Simulation summary

Compound & Symmetry & System & Theory & Magnetization M [Bohr magnetons per atom] \\
\hline
FeRh$_4$Si$_2$ & No. 166 & (10$\bar{1}$1) facet, 6.9 Å slab & rMS-RPBEl & 0.6 \\
CoNi2Cu2 & P-3m1 & (0001) surface, 10.2 Å film & PBEsol & 0.6 \\